Simulation summary

Calculations on Tl on Si's site at the 30° Shockley partial in Si (Fd-3m) (Burgers vector 1/6⟨112⟩, line along ⟨110⟩, glide plane (111), core structure: glide set, with its core atoms paired along the line, one defect per 15.4 Å of line) with dielectric-dependent r2SCAN hybrid on r2SCAN geometries (remark: the same calculation in r2SCAN missed its lab check) yield a binding energy to the dislocation (positive if they attract, charge -1) of 0.53 eV.
Calculations on Na_i at the C-terminated core of the 90° Shockley partial in cubic SiC (silicon carbide) (F-43m, No. 216) (Burgers vector 1/6⟨112⟩, line along ⟨110⟩, glide plane (111), core structure: glide set, with the double-period reconstruction, one defect per 12.3 Å of line) with r2SCAN (remark: this method missed its lab check in Si) yield a binding energy to the dislocation (positive if they attract, Fermi level 0.52 eV above the valence band) of 3.35 eV and a binding energy to the dislocation (positive if they attract, Fermi level 1.72 eV above the valence band) of 3.51 eV.